Calculations on a (100)-oriented surface of Ni2LaGe2 [#139] (film 8.3 angstroms in thickness) with DFT-LDA yield a work function φ of 3.98 eV.

With DFT (PBEsol), we obtain for a (110)-oriented surface of TiHf2C3 [#139] (film 11.3 angstroms in thickness) a work function φ of 4.28 eV.

Calculations on the (110) surface of Heusler Ru2TiSn [Fm-3m] (4.4 Å film) with DFT (PBEsol) yield a work function φ of 4.49 eV.

Calculations on a (11-20)-oriented surface of Nb2CN [#166] (film 9.4 angstroms in thickness) with DFT (PBEsol) yield a work function φ of 3.81 eV.